{"compound": "Ba₆Bi₂SbN", "space_group": "#14", "method": "r2SCAN shifted to the HSE06 gap with spin–orbit coupling", "refractive index at 589 nm (at 18° from c)": 3.56, "refractive index at 589 nm (along b)": 3.77, "refractive index at 589 nm (at 16° from a)": 3.75}